Simulation summary

hexagonal Ca₂PdZnP₂ (P6̄m2) was studied in r2SCAN meta-GGA, where its density of electronic states g(E) within roughly 0.2 eV on either side of the Fermi level equals 0.392 states/eV per atom, its ħω_p (directional average) equals 3.464 eV, its Drude ħω_p (ab-plane component) equals 3.909 eV, its Drude ħω_p (c-axis component) equals 2.329 eV, its orientation-averaged ρλ product equals 22.83 10⁻¹⁶ Ω m² and its basal-plane ρλ equals 19.53 10⁻¹⁶ Ω m².